DFT results

According to DFT (PBEsol), the (11-20) surface of PbSiGe2 (P3m1) (8.3 Å film) has an E_vac − E_CBM of 4.47 eV.
At the DFT-LDA level, a neutral Mo-on-W antisite (site 1 of 2) in NbW2MoS8 (P3m1) (36-atom cell) (remark: doubtful) shows a near-Fermi-level density of states (DOS, window half-width ≈ 0.4 eV) of 0.188 states/eV per atom.
At the WC level, TiNb3C2N2 (P-6m2) (remark: doubtful: it includes the strain energy of another functional's geometry) shows a formation enthalpy of -1.18 eV/atom.
At the DFT-LDA level, a 2D slab of monoclinic InSe (1 layer) shows an electron effective mass m* of 0.32 m_0.
At the DFT (PBE) level, a (100)-oriented orthorhombic PdNiGe2 surface (#31) (7.1 Å film) shows an average distance from each atom to its closest neighbor of 2.393 Å, a slab thickness between the outermost nuclei of 5.307 Å and a minimum interatomic distance of 2.315 Å.
According to DFT (PBE), the (010) surface of PdNiSi2 (Pmc21) (11.9 Å film) has an average distance from each atom to its closest neighbor of 2.350 Å, a slab thickness between the outermost nuclei of 10.69 Å and a minimum interatomic distance of 2.306 Å.
At the DFT (PBEsol) level, the (110) surface of Pb2SSe (P4/mmm) (6.0 Å film) shows an average distance from each atom to its closest neighbor of 2.734 Å, a slab thickness between the outermost nuclei of 2.857 Å and a minimum interatomic distance of 2.662 Å.
At the DFT (PBE) level, monoclinic Si3GeCSn (#8) (remark: doubtful) shows a near-Fermi-level density of states (DOS, window half-width ≈ 0.4 eV) of 0.170 states/eV per atom.
At the DFT (PBE) level, Al at the Ga position in MAX-phase Nb2GaC (25% Al) shows a lattice parameter a of 3.131 Å, a lattice parameter c of 13.71 Å, a ⟨d⟩ from the doped site to its 12 NNs of 3.004 Å and a lattice volume change on a per-atom basis of 0.055 %.
According to r2SCAN meta-GGA, monoclinic CsRbK2Se6 (#8) (remark: doubtful: it includes the strain energy of another functional's geometry) has an energy of mixing ΔE_mix (reference states: RbKSe3 and CsKSe3, both in space group P1) of -5.858 meV/atom.
According to revPBE, the (100) surface of Mn2HgS3 (Imm2) (6.1 Å film) has a net magnetization of 1.66 μB/atom.
According to vdW-DF2, a (11-20)-oriented rhombohedral RuCuAl4 surface (#166) (6.1 Å film) has a work function of 4.21 eV.